* ordered In0.5Ga0.5Sb (F-43m): DFT-PBE energy relative to the P-4m2 order 5.710 meV/atom
* CuPt-ordered GaP0.5As0.5: rev-vdW-DF2 (remark: doubtful: it includes the strain energy of another functional's geometry) energy relative to the P-4m2 order 2.470 meV/atom